At the r2SCAN+rVV10 level, monoclinic Mo₄SSe₃Te₄ [Cm, monoclinic] (under 2 GPa pressure) shows a volume of 22.0 Å³/atom. According to PET-OMat-S (machine-learned potential), trigonal Sn₃Au₃CuAg [P3m1, trigonal] has a volume of 22.0 Å³/atom. At the SCAN+rVV10 level, beta-PbO₂ [P4₂/mnm, tetragonal] (+3% biaxial strain parallel to (001)) shows a reflectance at 589 nm of 20.98 %, a refractive index at 589 nm of 2.474, an extinction coefficient at 589 nm of 0.675, a refractive index at 193 nm of 1.717 and an extinction coefficient at 193 nm of 0.791. In the lab, unstrained PbO2 (plattnerite, P42/mnm) shows a refractive index of 2.3 (at 671 nm, nearly opaque, no birefringence seen). According to rSCAN, tetragonal Au₄AgBa₂Sb₃ [P-4m2, tetragonal] (remark: doubtful: it includes the strain energy of another functional's geometry) has an energy of formation of -0.63 eV/atom. According to MACE-MPA-0 (machine-learned potential), rhombohedral ZnSrAsH [R-3m, rhombohedral] has a bulk modulus of 51 GPa. According to HSEsol, orthorhombic HgNa₂Br₄ [Cmmm, orthorhombic] has a calculated smallest direct gap of 2.896 eV. According to revPBE0, tetragonal AuBaSeF [P4/nmm, tetragonal] has a calculated band gap of 2.04 eV. At the HSE06 level, cubic In₄Hg₃CdLa₄Mg₄ [P-43m, cubic] shows a lowest optical phonon at the zone centre (negative if imaginary) of 30.63 cm⁻¹. At the AM05 level, tetragonal Y₂SeO₆ [I-42m, tetragonal] shows a volume of 13.5 Å³/atom. At the r2SCAN+SOC level, monoclinic Ga₂AlTi₆N₃ [C2/m, monoclinic] shows a density of states within about 0.4 eV of the Fermi level of 0.439 states/eV per atom. According to HSE06, tetragonal IrFeYSi₂ [I-4m2, tetragonal] (-1% biaxial strain parallel to (001)) has a volume of 15.3 Å³/atom. At the r²SCAN level, TiPd2 [I4/mmm] (at 10 GPa) shows a change in volume of -4.876 %.